Simulation summary

- Cs6OTe2 in P-3, trigonal, Sb_Te center, 1 in 6: DFT (PBEsol) (remark: doubtful) total magnetic moment per cell 0.999 μ_B
- cesium silicofluoride in Fm-3m, cubic, Sb_Si center, 1 in 4: DFT-LDA total magnetic moment per cell 1 μ_B, maximum spin magnetic moment on a single atom 0.564 μ_B
- W2CrSe4Te2 in P3m1, trigonal, N_Se center (site 1 of 4), 1 in 16: rVV10 (remark: doubtful) total magnetic moment per cell 0.125 μ_B, maximum spin magnetic moment on a single atom 1.616 μ_B
- hexagonal cadmium(II) selenide, Fe_Cd center, 1 in 18: DD-r2SCANH total magnetic moment per cell 4 μ_B, maximum spin magnetic moment on a single atom 3.567 μ_B
- BaCaPb in Pnma, orthorhombic, In_Pb center, 1 in 8: r2SCAN meta-GGA total magnetic moment per cell 1 μ_B, maximum spin magnetic moment on a single atom 0.158 μ_B
- CdZn3Se2Te2 in Amm2, orthorhombic, Sb_Te center (next to 2 Cd and 2 Zn), 1 in 8: r2SCAN meta-GGA total magnetic moment per cell 1 μ_B, maximum spin magnetic moment on a single atom 0.245 μ_B
- Li2RhO2F in P-3m1, trigonal, Vac_Rh× center, 54-atom cell: GAM total magnetic moment per cell 3 μ_B, maximum spin magnetic moment on a single atom 0.285 μ_B
- Mg6TiO8 in Fm-3m, cubic, Ga_Mg center, 16.7% Ga: rSCAN total magnetic moment per cell 0.984 μ_B, maximum spin magnetic moment on a single atom 0.789 μ_B
- Ba2CN2I2 in C2/m, monoclinic, I_C× center, 28-atom cell: DFT-LDA total magnetic moment per cell 1 μ_B, maximum spin magnetic moment on a single atom 0.334 μ_B
- Ca3CoMnO6 in R-3c, rhombohedral, Vac_O× center, 44-atom cell: BEEF-vdW total magnetic moment per cell 24 μ_B, maximum spin magnetic moment on a single atom 3.179 μ_B
- V2AlF9 in P-3m1, trigonal, Mn_V center, 1 in 6: BEEF-vdW total magnetic moment per cell 14 μ_B, maximum spin magnetic moment on a single atom 4.452 μ_B
- NaSnGaF6 in P312, trigonal, F_i× center, 27-atom cell: DFT (PBEsol) total magnetic moment per cell 1 μ_B, maximum spin magnetic moment on a single atom 0.215 μ_B